Simulation summary

N_O in alpha-quartz silica (P3221) (charge +1, spin 1, about C1 symmetry, nucleus: O with 2 Si at 1.59 to 1.64 Å, 2.6 Å from the atom with the most spin) was studied in PBEsol on HSE06 geometries (remark: HSE06, which gave the structure, may spread the hole too far), where its isotropic ¹⁷O hyperfine coupling a equals -4.30 MHz, its axial ¹⁷O hyperfine coupling b (A∥ = a + 2b) equals -7.26 MHz, its quadrupole coupling eQVzz/h of ¹⁷O equals -4.48 MHz and its net spin on the atom (in its Voronoi cell) equals 0.093 electrons.
Within DD-PBE0 on HSE06 geometries, the Va_Al–Va_O complex in theta-alumina (charge +2, spin 3/2, on the Al site with 4 O at a mean 1.77 Å and the O site with 3 Al at a mean 1.83 Å, about Cs symmetry, nucleus: O with 3 Al at 1.75 to 1.85 Å, 2.65 Å from the atom with the most spin, mean of 2 alike) (remark: the ground state is unsure) is found to have an isotropic ¹⁷O hyperfine coupling a of -2.59 MHz, an axial ¹⁷O hyperfine coupling b (A∥ = a + 2b) of -1.47 MHz, a quadrupole coupling eQVzz/h of ¹⁷O of 3.70 MHz and a net spin on the atom (in its Voronoi cell) of 0.024 electrons.